First-principles data

formula & space group & system & functional & remark & m$_{e}$* [m_0] \\
\hline
Mg3Cd2HgTe6 & Cm & +3% uniaxial strain along [100] & vdW-DF2 & - & 0.09 \\
LuAl$_{2}$CNO & R$\bar{3}$m & - & PBEsol & doubtful: the gap is so narrow that the bands may be inverted & 0.32 \\
C$_{11}$H$_{20}$N$_{2}$O$_{3}$ & P1 & - & r2SCAN+D3(BJ) & doubtful & 5.77 \\
SnZnSSe & P3m1 & +1% isotropic strain within the (0001) plane & TASK & - & 0.58 \\
C$_{8}$H$_{6}$Se$_{2}$ & P2$_{1}$/c & at 3 gigapascals & LDA & doubtful & 1.41 \\
SnZnGe$_{2}$O$_{6}$ & R3 & ordered, space group R3, 29% unlike pairs & r2SCAN & - & 0.59 \\
HfTiS$_{3}$Se & Cm & - & MS-PBEl & doubtful & 0.56 \\
GeCl$_{3}$ & R$\bar{3}$ & - & mTASK & doubtful & 5.62 \\
Rb$_{2}$Sb$_{2}$TeSe$_{3}$ & P1 & - & LDA & - & 0.47 \\
Be$_{3}$CdHg$_{3}$S$_{7}$ & R3m & -0.5% strain applied along the [0001] axis & r2SCAN & - & 0.16 \\
InAl$_{4}$PSb$_{4}$ & I$\bar{4}$ & at 1 gigapascals & HSEsol & - & 0.31 \\
LuTaS$_{4}$ & P2/c & - & PBEsol & - & 1.24 \\